bare TiN(100) versus amorphous SiO2 with 4.1 OH per nm², initial uptake of tetrakis(dimethylamido)molybdenum after the inhibitor butanethiol (100 Pa; a full layer wherever it stays), precursor at 10 Pa
functional: transition-state theory on optB88-vdW//r²SCAN+rVV10 (no better than guessing on published processes)
remark: r2SCAN+rVV10 missed its lab check on sticking probabilities; first steps on ideal surfaces, not a film's selectivity; one patch of a glass that a learned potential made; the slab has a lower form; this approach missed its lab check on selectivity; uptake on SiO2 may be too high; uptake on TiN(100) may be too low
log10 of the uptake rate on TiN(100) over that on SiO2 (150 °C): -78.4
log10 of the uptake rate on TiN(100) over that on SiO2 (250 °C): -65.5
log10 of the uptake rate on TiN(100) over that on SiO2 (350 °C): -56.6